formula; symmetry; functional; remark; static εr; experiment
reidite (ZrSiO4); I41/a; DFT (r2SCAN); -; 14.9; ZrSiO4 (zircon, I41/amd): static permittivity 12 (293 K)
Sc₂S₂Te; Immm; DFT-PBEsol; doubtful; 22.7; -